First-principles data

| Formula | Symmetry | System | expt. | Theory | Remark | Theoretical band-gap energy [eV] |
|---|---|---|---|---|---|---|
| Sc3AlSi2 | Immm | +3.38% shear strain between [100] and [010] | - | r²SCAN+rVV10 | - | 0.0 |
| Li2Sr2PAs | P-6m2 | - | - | CAM-B3LYP | - | 4.6 |
| CdCu2SiSeTe3 | Cm | under uniaxial strain of -2% in the [100] direction | - | GW (G0W0 from HSE06) | - | 1.3 |
| BaSrGe2O6 | Fm-3m | - | - | HISS | - | 2.5 |
| BiNa2CsBr6 | R3 | (0001) in-plane biaxial strain of -2.4% | - | MN15-L | - | 4.1 |
| SrAsH | P21/m | (010) in-plane biaxial strain of +0.8% | - | HSE06 | - | 1.2 |
| ZnS | P63mc | under uniaxial strain of +0.5% in the [1-100] direction | unstrained ZnS (sphalerite, F-43m): band gap = 3.6 eV (at Γ) | LDA | - | 1.8 |
| NaLaPbSeTe2 | Cmcm | - | - | HSE06 | - | 1.7 |
| ordered Zn0.5Hg0.5Se0.25Te0.75 | P3m1 | (10-10) in-plane biaxial strain of -0.8% | - | r2SCAN | - | 0.0 |
| MgCd5Se6 | P3m1 | - | - | r2SCAN | - | 1.3 |
| Cu2PdFe | P4mm | under uniaxial strain of +2% in the [100] direction | - | LDA | - | 0.0 |
| ZnSrOTe | P63mc | - | - | HSE06 | - | 2.9 |
| Mg2ZnCdTe4 | Pm | +2.4% biaxial strain in the (001) plane | - | AM05 | - | 1.3 |
| GeSb2Te4 | R3m | (0001) in-plane biaxial strain of -2% | - | LAK | doubtful: the gap is so narrow that the bands may be crossed or inverted | 0.1 |
| MgTlO6Cl | P312 | - | - | revTPSS | - | 0.0 |
| Au2NiSr | R3m | - | - | HSE06 | - | 0.0 |